DFT results

Formula; Space group; Functional; Result
BaCuSi2ThZn; No. 156; PBEsol; mean formation energy of a set of vacancies 1.94 eV
CsGaSe2-mC64; -; HSE06; "computed Eg (direct) 2.98 eV; computed band gap with SOC 2.91 eV"
CuInMo2O8; No. 12; r2SCAN; total magnetic moment per atom 0.00 μ_B/atom
B3In2O9Tl; No. 15; r²SCAN+rVV10; "electron density-of-states effective mass 0.51 m₀; valence-band DOS effective mass 5.80 m₀; minimum energy separation to the next conduction band for states near the CBM 0.79 eV; lightest principal electron mass 0.43 m₀; electron effective mass in the heaviest direction 0.77 m₀; splitting between the spin-up and spin-down conduction band minima 0.00 eV"